* MoVN2 in #187: GGA-PBEsol volume 9.1 Å³ per atom
* AuBr, ultrathin sheet, +3% uniaxial strain in its plane, at right angles to a shortest lattice vector: GGA-PBEsol electron affinity 3.36 eV
* TiZr2Hf2N5 in #166: SevenNet-l3i5 (machine-learned potential) volume 11.6 Å³ per atom
* Ta2Li2O3Te3 in #146: MACE-MPA-0 (machine-learned potential) (remark: without LO-TO splitting) highest zone-center phonon frequency 557 cm⁻¹